free-standing (101) slab of monoclinic (P21/c) Hf₀.₅Zr₀.₅O₂ with 7 cation layers, Hf and Zr ordered on alternating planes, unpassivated
functional: HSE06 on r²SCAN+rVV10 geometries
remark: this method missed its lab check; the k-mesh can miss a band edge
ionisation potential from the bulk valence band maximum averaged over the two faces: 6.95 eV

a free-standing (100) film of 6 cation layers cut from polar orthorhombic (Pca21) HfO2, polar axis c, with 1 NH3 taken up on each face per 25 Å² cell
functional: one-shot HSE06 on r²SCAN+rVV10 orbitals and geometries
remark: not checked against measurements; sensitive to the arrangement of H; the k-mesh can miss a band edge
ionization energy (IE) on the side with the higher vacuum energy: 6.63 eV
ionization energy of the surface with the lower vacuum level: 5.41 eV
electron affinity of the surface with the higher vacuum level: 1.70 eV
EA (lower-vacuum-level face): 0.48 eV
theoretical E_gap (counting any surface states): 4.93 eV